Pd2In [Pnma, No. 62], (100) face, film thickness 5.6 Å
functional: r²SCAN
avg. NN distance r_NN: 2.707 Å
height difference between the highest and lowest nuclei in the film: 4.271 Å
minimum interatomic distance: 2.659 Å

YCuO3 [Pbcm]
functional: GGA-PBEsol
enthalpy of formation: -2.13 eV per atom

TaTi3V6W2 [R3m]
functional: HSE
theoretical bandgap: 0.00 eV

Sc6As5Se [C2/m, No. 12]
functional: AM05
remark: doubtful: it includes the strain energy of another functional's geometry
enthalpy of formation: -1.46 eV per atom

TiFe2Al5 [I4/mmm, No. 139]
functional: MACE-MPA-0 (machine-learned potential)
remark: doubtful: it relaxed to a cell whose proportions differ from the given one's by over 8%
enthalpy of formation: -0.37 eV per atom

rock-salt GaTe [Fm-3m, No. 225], aluminum replacing gallium (Al_Ga), sublattice concentration 1/27
functional: HSE
remark: doubtful
density of states within about 0.4 eV of the Fermi energy: 0.406 states/eV per atom

Rb4KF5 [Immm], neutral F interstitial, 30-atom cell, from the pure elements
functional: r²SCAN
formation energy E_f: 0.31 eV

InAl2NP2 [Imm2], (100) surface, 7.5 Å film
functional: r²SCAN
E_vac − E_VBM: 5.79 eV

CdGa2HfO6 [P-3m1, No. 164], (11-20) face, film thickness 3.4 Å
functional: HSE
theoretical bandgap: 4.05 eV

Ti3Sn [Cmcm, No. 63], (010) face, film thickness 10.4 Å
functional: HSE
theoretical bandgap: 0.00 eV

KRbSnI6 [Pc, No. 7]
functional: PBEsol+D3(BJ)
remark: doubtful: it includes the strain energy of another functional's geometry
excess enthalpy over a mechanical mixture of P21/c K2SnI6 and P21/c Rb2SnI6: 2.222 meV/atom

TiPt4 [Imma, No. 74]
functional: PET-OMat-S (machine-learned potential)
remark: without LO-TO splitting
ω_max(Γ): 217 cm⁻¹

Rb2MgHF3 [Immm]
functional: SevenNet-0 (machine-learned potential)
average volume per atom: 17.6 Å³ per atom

Cu3Au-type TiIr3, tungsten replacing iridium (W_Ir), sublattice concentration 1/24
functional: vdW-DF2
density of states within about 0.4 eV of the Fermi energy: 0.728 states/eV per atom

YAgS2 [P2/m, No. 10]
functional: N12
theoretical bandgap: 2.07 eV

Ag2AuVSe4 [P-42m]
functional: DFT-LDA
remark: doubtful: it includes the strain energy of another functional's geometry
excess enthalpy over a mechanical mixture of P-43m Au3VSe4 and P-43m Ag3VSe4: -0.121 meV/atom

zinc-blende MgSe, cadmium replacing magnesium (Cd_Mg), sublattice concentration 1/27
functional: GGA-PBEsol
substitution energy E_sub: 1.30 eV

Ti3W2Zn [P4/mmm, No. 123], (110) face, film thickness 9.0 Å
functional: GGA-PBEsol
surface energy γ: 2.42 J m⁻²

Ba2Nb5O9 [P4/mmm], Lu substituting for Ba, 1 in 4
functional: r²SCAN
substitution energy E_sub: 2.29 eV

YScAgIn [F-43m]
functional: r2SCAN+SOC
density of states within about 0.4 eV of the Fermi energy: 0.733 states/eV per atom

Nb14WFe [P4/mmm, No. 123], neutral niobium vacancy (V_Nb) (site 4 of 5), periodic cell with 32 atoms
functional: r²SCAN
density of states within about 0.4 eV of the Fermi energy: 1.050 states/eV per atom
near-E_F spin polarization: -5.72 %
largest atomic spin magnetic moment: 2.494 μ_B

IrRh2In4 [R-3m, No. 166], (10-11) face, film thickness 7.7 Å
functional: GGA-PBEsol
surface energy γ: 1.44 J m⁻²

LaSi2TaO8 [I-4, No. 82], neutral silicon self-interstitial (Si_i), periodic cell with 24 atoms
functional: HSE
theoretical E_LUMO − E_HOMO: 2.051 eV
total magnetic moment per cell: 0.000 μ_B
largest atomic spin magnetic moment: 0.511 μ_B

CsRbAuP [Amm2, No. 38], germanium replacing phosphorus (Ge_P) (6-fold site), sublattice concentration 1/8
functional: GGA-PBEsol
total magnetic moment per cell: 1 μ_B
largest atomic spin magnetic moment: 0.211 μ_B